First-principles data

r2SCAN run on LaTiNbO6 in C2, S substituting for O (site 2 of 6), 1 in 24 (remark: doubtful: the cells may differ in a second way, such as a distortion that only some of them made, so their differences needn't come from the stated change) finished: calculated width of the largest electronic gap close to EF = 2.712 eV, calculated HOMO-LUMO gap = 2.712 eV
GAM run on Hf₂NiGe₂(001) surface in C2/m, 8.5 Å film (remark: doubtful: it includes the strain energy of another functional's geometry) finished: E_surf = 2.1 J/m^2